Simulation summary

the Si-O bond-breaking step in wet etching of Ti silicate by aqueous HF2⁻ (cluster model Si(OH)3-OTi(OH)3) (explicit solvation by 3 further H2O, 1 mol dm⁻³ etchant, associative mechanism as an alternative to the lowest route found) was studied in ωB97M-V/C-PCM//B3LYP-D4 (remark: this method missed its lab check; the metal has fewer neighbors than in many solids, so may react far more easily than its film; the metal may hold too few waters; forms with a further bridge, which can be much lower, were left out), where its overall free-energy barrier ΔG‡ (25 °C, largest climb from the reactants or any earlier minimum) equals 53.1 kJ mol⁻¹.
Within harmonic transition-state theory on rev-vdW-DF2, AlH3Cl* → AlH3* + Cl* on Mo(110) (remark: this method missed its lab check on barriers; a bond is so stretched that an adsorbate may be little more than its pieces) is found to have a log10 of the forward rate constant in s⁻¹ at 200 °C of 9.4, a log10 of the forward rate constant in s⁻¹ at 300 °C of 9.9 and a log10 of the forward rate constant in s⁻¹ at 400 °C of 10.2.
Ti_Hf in the TiN(001)/a-HfO2/TiN(001) stack with 5.2 excess O per nm² (N = 8.6×10¹³ cm⁻², a-HfO2 site coordinated to 7 O, 9.6 Å from the electrode's outermost plane at interface 2) was studied in LAK (remark: one site in one model; not checked against measurements), where its formation energy at the electrode's Fermi level (against hcp Ti and hcp Hf) equals 1.43 eV.
Within PBEsol + Boltzmann transport with a constant mean free path, Hf3Sb (I-4) (r2SCAN structure) (remark: the same calculation in r2SCAN missed its lab check; so anisotropic that a polycrystal's value can lie far from the mean) is found to have an ordinary low-field Hall coefficient RH for B ∥ a at 295 K (negative for electrons) of -6.43 ×10⁻¹⁰ m³/C, an ordinary weak-field Hall coefficient at 295 K with the field along the c axis (negative for electron-like carriers) of 0.574 ×10⁻¹⁰ m³/C and an ordinary RH at 295 K (low-field limit, directional average, negative if electron-like) of -4.09 ×10⁻¹⁰ m³/C.
An O atom (neighbours Ga at 1.80 Å (which has 4 O), Zn at 1.91 Å (4 O), Zn at 2.01 Å (4 O), Zn at 2.33 Å (4 O); 2.69 Å from the defect) at interstitial H (charge -1; as H on metal; nearest metals Zn at 1.7 Å, Zn at 1.9 Å, Zn at 2.1 Å, Ga at 2.7 Å and Zn at 2.7 Å) in low-density amorphous InGaZnO4 (5.53 g/cm³) was studied in r2SCAN ΔSCF (remark: not checked against measurements; a learned potential made the glass; usually not the lowest form at this charge; without the cell's charged background, about 0.2 eV higher per unit of positive charge), where its ΔEB(O 1s) with respect to the pristine-film O average equals -0.39 eV.
Ta substituting for W in amorphous W4N (mean across local environments, one per site) was studied in RPBE on r2SCAN geometries (remark: not checked against measurements; a learned potential made the glass; only 1 site gave a value; sites were chosen for an easy hop of the host's atom), where its Q − Q_self for the vacancy hop, with W as the self-diffusing atom (barrier difference less binding) equals -0.74 eV.
Within HSE, an unsaturated bond on a C atom bonded to three Si atoms, close to the interface of SiO2 on the polar faces of 4H-SiC, model 3 (depth 0.9 Å in the 4H-SiC, SiO2 on C-face (000-1), interface 2) (remark: one site in one model; shallow levels aren't counted) is found to have a stable charge state q at EF = EV (4H-SiC) of 0.00 e and a thermodynamically stable charge state with the Fermi level at the 4H-SiC CBM of -1 e.
The reaction Al-O + CH3OH → Al-OCH3 + H-O of one molecule with one Al-O bond in non-crystalline Al2O3 (breaking one 2.08 Å bond, chosen for its low saddle-point energy, between an attacked Al with 5 O ligands and a leaving O linking 3 Al at 88° and 125° to the bond) was studied in PBE0-D3(BJ) on r2SCAN+rVV10 geometries (remark: not checked against measurements; a learned potential made the glass; other bonds change too; the search is unsure in glasses with a metal), where its pre-reaction complex (PRC) formation energy from the free gas molecule and the empty glass host equals 0.98 eV.
Gadolinium on the aluminum site (GdAl) in CuAu-I Ga0.5Al0.5As (ordered phase of the alloy) was studied in r2SCAN with HSE06 band edges, where its sole stable charge state equals 0.00 e.
Within transition-state theory on ωB97M(2)//PBE0-D3(BJ), the gas-phase reaction Ti(NEtMe)4 → TiH(NEtMe)3 + MeN=CHMe (remark: not checked against measurements) is found to have a lg(k∞/s⁻¹) at T = 200 °C of -8.0, a lg(k∞/s⁻¹) at T = 300 °C of -4.4 and a lg(k∞/s⁻¹) at T = 400 °C of -1.9.
Si2Cl6 adsorbed on bare TiN(111), ending in Ti (coverage 1.08 per nm², intact) was studied in r2SCAN+rVV10 (remark: this method missed its lab check; the slab's magnetism is unchecked; the slab's magnetism is probably much exaggerated; at best metastable, as a reacted form is lower in r2SCAN+rVV10), where its adsorption energy (negative if bound) equals -0.89 eV.
Within PBEsol ΔSCF on r2SCAN+rVV10 geometries, a surface Si atom (bonded to O and 2 C, and to Cl of the adsorbate; 1.4 Å below the adsorbate-free surface's top heavy atom) beside reacted BCl3 (split into CH3BCl2 (with CH3 from the slab, with no bond to the surface) and Cl (on Si)) on α-cristobalite SiO2 (101) with a trimethylsiloxy grafting density of 2.4 nm⁻² and a surface OH density of 2.4 nm⁻² (adsorbate coverage of 0.61 per nm²) (remark: its lab check passed, but had no case like this; one of several forms of this termination; other products may be lower) is found to have a Si 2p3/2 core ionization energy (relative to the vacuum level of the surface with no adsorbate, calibrated using one experimental peak) of 106.55 eV and a Si 2p3/2 binding energy shift relative to the substrate peak of -1.03 eV.
cyclo[C(CHCH3)CCHCHCH]* → cyclo[C(CHCH2)CCHCHCH]* + H* on Ru(10-15) was studied in harmonic transition-state theory on RPBE//rev-vdW-DF2, where its log10 of the forward rate constant in s⁻¹ at 200 °C equals 8.8, its log10 of the forward rate constant in s⁻¹ at 300 °C equals 9.5, its log10 of the forward rate constant in s⁻¹ at 400 °C equals 9.9 and its log10 of the reverse rate coefficient in s⁻¹ per surface site at 300 °C, for unit coverages of the reacting species equals 4.1.
An O atom (bonded to 1 In, 1 Ga and 1 Zn; 3.01 Å from the defect) at an O vacancy (charge 0; the missing O was bonded to 2 Ga and 1 Zn; nearest metals Ga at 1.6 Å, Ga at 1.7 Å, Zn at 1.8 Å, Ga at 3.7 Å and Zn at 3.9 Å) in amorphous indium gallium zinc oxide with an atomic ratio of In:Ga:Zn = 1:3:2 was studied in r²SCAN (remark: such values missed their lab check; a learned potential made the glass), where its oxygen-17 quadrupolar coupling C_Q equals 5.25 MHz and its electric-field-gradient (EFG) asymmetry η equals 0.67.
Within HSE06 on r2SCAN geometries, an In atom (bonded to 6 O; 3.70 Å from the defect) at interstitial H (charge -1; as H on metal; nearest metals Zn at 1.7 Å, Zn at 1.8 Å, Ga at 2.2 Å, Zn at 2.9 Å and Zn at 3.1 Å) in amorphous indium gallium zinc oxide with an atomic ratio of In:Ga:Zn = 1:1:2 (remark: such values missed their lab check, which had only other elements; a learned potential made the glass; usually not the lowest form at this charge; includes a lasting rearrangement of the glass) is found to have a ¹¹⁵In NQCC (C_Q) of 373 MHz.
Within LDA, rutile TiO2 with 2 Ti replaced by Lu and 1 oxygen vacancy in a supercell of 8 formula units (single-domain Imm2 phase, lowest-energy configuration sampled, clamped at its stress-free lattice, 0 K, parent rutile axes ordered a ≤ b) (remark: the same calculation in r2SCAN+rVV10 missed its lab check; undoped rutile TiO2 comes out much too soft) is found to have a Tr(ε_static)/3 of 32.1, a total (electronic + ionic) dielectric constant along a of 30.0, a static permittivity εb of 30.0 and a zero-frequency relative permittivity for E ∥ c of 36.2.
Within r²SCAN, GaAs:Sn (F-43m, N_Sn = 8.1×10²⁰ cm⁻³, 3.7% of Ga sites) (periodically doped with neutral impurities, r2SCAN cell parameters from before doping, excluding SOC) (remark: not checked against measurements) is found to have a ratio of doped to pristine band group velocity at the Fermi level, with supercell folding corrected for of 0.98, a spectral weight retained by the unfolded band at EF of 91 %, a proportion of the band's wavefunction weight on Sn sites at E = EF of 8.3 % and a contribution of the replaced host atom to the band at the Fermi surface before doping of 2.3 %.
A Zn atom (bonded to 4 O at 1.95 to 2.06 Å) in amorphous indium gallium zinc oxide with an atomic ratio of In:Ga:Zn = 5:1:6 (quenched, defect-free, sample ID 3) was studied in LAK on r2SCAN geometries (remark: such values missed their lab check; a learned potential made the glass), where its ⁶⁷Zn C_Q equals -19.2 MHz.
Within HSE06 ΔSCF on r2SCAN+rVV10 geometries, a surface N atom (bonded to 3 H and Si; donating an H bond to Br, donating an H bond to N; level with the adsorbate-free surface's top heavy atom) beside reacted HBr (split into Br (with no bond to the surface) and H (on N)) on β-Si3N4 (0001) with surface densities of 6.0 nm⁻² for NH2 and 6.0 nm⁻² for NH (adsorbate coverage of 0.67 per nm²) (remark: its lab check passed, but had no case like this; other products may be lower) is found to have a N 1s core ionization energy (relative to the vacuum level of the surface with no adsorbate, calibrated using one experimental peak) of 404.01 eV and a N 1s binding energy shift relative to the substrate peak of 3.57 eV.
L21 AlHfNi2 (single-crystalline, specularity parameter p = 0, average over crystal orientations) was studied in r2SCAN + SOC + a Boltzmann size-effect model (remark: not checked against measurements; its bulk resistivity comes from a calculation that missed its lab check), where its 295 K resistivity of a square nanowire, 5 nm × 5 nm cross-section equals 60.5 uOhm cm, its 295 K resistivity of a square nanowire, 10 nm × 10 nm cross-section equals 49.4 uOhm cm, its 295 K resistivity of a square nanowire, 20 nm × 20 nm cross-section equals 44.0 uOhm cm and its 295 K resistivity of a square nanowire, 50 nm × 50 nm cross-section equals 41.0 uOhm cm.
gaseous NbO(OH)3 (name: trihydroxooxoniobium) was studied in ωB97M-V//ωB97X-D3(BJ), where its E(cation, optimized) − E(cation, neutral geometry) equals -1.45 eV.
An F atom (in F5Mo; bonded to Mo; one of 3 alike) of reacted MoF6 (split into F5Mo (on Hf and O) and F (on Hf)) on bare m-HfO2(-111) surface (adsorbate coverage of 0.76 per nm²) was studied in HSE06 ΔSCF on r2SCAN+rVV10 geometries (remark: its lab check passed, but had no case like this; other products may be lower; less sure, as electrons probably drifted into a level that the hole pulls down), where its F 1s core ionization energy (relative to the vacuum level of the surface with no adsorbate, calibrated using one experimental peak) equals 690.41 eV.
the removal of one fluorine atom from an isolated POF3 molecule to leave POF2 was studied in r2SCAN-D4//ωB97X-D3(BJ) (remark: not checked against measurements), where its bond strength (BDE, 0 K) equals 5.88 eV.
Within LAK on r2SCAN geometries, an O atom (bonded to 1 In, 1 Ga and 1 Zn at 1.83 to 2.14 Å) in amorphous In-Ga-Zn oxide (In:Ga:Zn = 4:1:1) (defect-free, quenched sample 4) (remark: such values missed their lab check; a learned potential made the glass) is found to have an oxygen-17 quadrupolar coupling C_Q of 4.64 MHz.